compound & space group & system & theory & formation enthalpy [eV per atom] \\
\hline
CdHgSSe & P222 & 2 + 2 superlattice & GGA-PBE & -0.4 \\